Computed values

compound  space group  case  method  energy relative to the unstrained cell [meV/atom]  mean in-plane stress, positive in tension [GPa]
BeCdSeTe  Pmm2  +1.5% biaxial strain in the (100) plane  optPBE-vdW  3.440  1.460